Simulation summary

Task: estimate the DFT (r2SCAN) result for La₆MgZn in I4/mmm.
Answer: Mg-site V_zz -0.46 ×10²¹ V/m², η_Q(Mg) 0.00, Mg NQCC (absolute value) 2.20 MHz, max. NQR freq. (Mg) 0.661 MHz, Zn-site V_zz -0.55 ×10²¹ V/m² and η_Q(Zn) 0.00

Task: estimate the DFT (r2SCAN) result for Cs₂BO₂(OH) in Pnma.
Answer: electron effective mass 0.51 m₀

Q: What does r²SCAN+rVV10 give for Li₄IBrCl₂ in Pmn2₁?
A: The electron effective mass along the c axis is 0.43 m₀, the conduction-band effective mass along b is 0.44 m₀ and the electron effective mass along the a axis is 0.49 m₀.

Q: What does hybrid DFT (HSE06) give for Fr₄PoS in P4/mmm?
A: The theoretical band gap is 1.84 eV.

Q: What does DFT (r2SCAN) give for B2 MgPd?
A: The formation enthalpy is -0.72 eV per atom.

Task: estimate the DFT (r2SCAN) result for AgScTe₂O₈ in Cmmm.
Answer: rigidity modulus 54.4 GPa, E-modulus 145 GPa, negative ratio of transverse to axial strain 0.34, ρ 5.89 g/cc, inverse volume compressibility 136 GPa and universal anisotropy index A^U 4.5

Task: estimate the DFT (r2SCAN) result for YbFe₄Sb₁₂ in Im3̄.
Answer: theoretical band gap 0.00 eV
Experiment gives it a band gap of 0 eV (filled skutterudite, a metal, no gap).

Task: estimate the DFT (r2SCAN) result for CoNiRh₂ in P4/mmm.
Answer: V/N 12.6 Å³/atom

Task: estimate the DFT (r2SCAN) result for RbMnScS3 in Cmcm.
Answer: formation enthalpy -1.71 eV per atom

Q: What does HSE06 + SOC give for GeSb2Se4 in R3m?
A: The maximum hole effective mass over all directions is 0.27 m₀, the m_dh* is 0.33 m₀ and the valence-band effective DOS at 300 K is 4.8e+18 per cm³.

Task: estimate the DFT (r2SCAN) result for Ag₆ZnSb in P4/mmm.
Answer: ε″ (interband, 3 eV) 8.2 and ε″ (interband, 5 eV) 4.4

Q: What does r²SCAN + SOC give for CdIn2Cl2F2 in C2/m?
A: The magnitude of the valence-band spin splitting is 0.00 meV, the valence-band linear Rashba/Dresselhaus spin-splitting coefficient is 0.00 eV Å, the CB spin splitting is 0.00 meV and the CB spin-splitting coefficient α is 0.00 eV Å.

Q: What does DFT (r2SCAN) give for YCuAl₃ in Pnma?
A: The average partial charge on yttrium by Bader partitioning is 1.48 e, the average partial charge on copper by Bader partitioning is -2.93 e and the average partial charge on aluminum by Bader partitioning is 0.48 e.

Task: estimate the r²SCAN+U result for NpPuO₄ in R3̄m.
Answer: V/N 13.3 Å³/atom

Q: What does DFT (r2SCAN) give for Ba3Ga2 in C2/c?
A: The average Bader volume of Ba is 33.7 Å3 and the average Bader volume of Ga is 41.8 Å3.

Q: What does r²SCAN+rVV10 give for MnTeS4 in P2/m?
A: The Fermi-level density of states g(E_F) in the presence of SOC is 0.05 per eV per atom.